monoclinic MgCd2C3N6 (C2/m) by LDA (remark: doubtful: it includes the strain energy of another functional's geometry) → excess enthalpy over a mechanical mixture of R-3m MgCN2 and R-3m CdCN2 2.276 meV per atom